DFT-r2SCAN run on half-Heusler niobium iron antimonide, (110) slab, outermost layer NbFeSb, subsurface NbFeSb finished: perpendicular relaxation of the outermost niobium atoms away from the slab's central plane = -0.13 angstrom, perpendicular relaxation of the outermost iron atoms away from the slab's central plane = -0.17 angstrom, perpendicular relaxation of the outermost antimony atoms away from the slab's central plane = 0.18 angstrom
DFT-HSE06 run on calcium diselenite (CaSe₂O₅) [Pbca, #61], hydrogen interstitial finished: ε(+/0) − Ev = 2.56 eV, Ec − ε(+/0) = 2.34 eV, ε(0/-) − Ev = 3.24 eV, Ec − ε(0/-) = 1.66 eV
DFT-r2SCAN run on half-Heusler ScPdSb, (100) slab, outermost layer Pd, subsurface ScSb, from the bulk band edges finished: EA = 3.39 eV
DFT-HSE06 run on α-quartz silica, defect pair of the copper interstitial and silicon-site zirconium finished: metastable ε(+/0) − Ev = 6.07 eV, metastable Ec − ε(+/0) = 1.71 eV